DFT results

At the DEVSIM level, zinc-blende GaP in F-43m (thickness: 1500, lifetime: 10) shows a tandem cell efficiency of 4.6 %, a top-cell Jsc of 2 mA/cm², a short-circuit current density of the silicon bottom cell of 40.6 mA/cm² and an upper sub-cell open-circuit voltage Voc of 1.77 V.